## hexagonal GaN, manganese-vacancy pair (Mn$_{\mathrm{Ga}}$–Va$_{\mathrm{N}}$), charge -1, spin 2, about C1 symmetry, nucleus: Ga with 3 N at 1.97 to 2.02 Å, 2.76 Å from the atom with the most spin
r2SCAN on HSE06 geometries results
remark: may be spin-contaminated; the isotropic part lacks core polarization; in a test radical the isotropic part was over 25% off the all-electron value
isotropic hyperfine parameter a(⁶⁹Ga): -351 MHz
Ga-69 dipolar hyperfine constant A$_{dip}$ (A∥ = A$_{iso}$ + 2A_dip): -9.93 MHz

## β-Ga2O3 [C2/m], Ca on Ga's site next to Fe on Ga's site, charge -1, spin 5/2, on the Ga site with 6 O at a mean 2.00 Å and the Ga site with 6 O at a mean 2.00 Å, about C1 symmetry, nucleus: Ga with 4 O at 1.80 to 1.86 Å, 3.33 Å from the atom with the most spin
HSE06 hybrid DFT results
remark: the isotropic part lacks core polarization
isotropic hyperfine parameter a(⁶⁹Ga): 12.6 MHz
Ga-69 dipolar hyperfine constant A$_{dip}$ (A∥ = A$_{iso}$ + 2A_dip): 1.19 MHz

## zinc-blende GaAs [#216], zinc-vacancy pair (Zn$_{\mathrm{Ga}}$–Va$_{\mathrm{As}}$), charge -1, spin 1/2, about Cs symmetry, nucleus: Ga with 3 As at 2.49 Å, with the most spin
PBEsol on HSE06 geometries results
remark: this charge is never the stable one; the isotropic part lacks core polarization
isotropic hyperfine parameter a(⁶⁹Ga): 1830 MHz
Ga-69 dipolar hyperfine constant A$_{dip}$ (A∥ = A$_{iso}$ + 2A_dip): 53.8 MHz